Fe3Mn3P2Sb (space group P-6) by revTPSS (remark: doubtful: it includes the strain energy of another functional's geometry) => E_mix (ref. MnFeP and MnFeSb, both P-62m) -24.95 meV/atom